First-principles data

DD-PBE0 on HSE06 geometries run on β-silicon nitride (P63/m), Sn-for-Si substitution, charge -1, spin 1/2, about Cs symmetry, nucleus: N with 2 Si at 1.68 Å and 1 Sn at 2.03 Å, 2.03 Å from the atom with the most spin (remark: this charge is never the stable one) finished: isotropic ¹⁴N hyperfine coupling a = 55.4 MHz, axial ¹⁴N hyperfine coupling b (A∥ = a + 2b) = 8.56 MHz, quadrupole coupling eQVzz/h of ¹⁴N = -1.81 MHz, net spin on the atom (in its Voronoi cell) = 0.164 electrons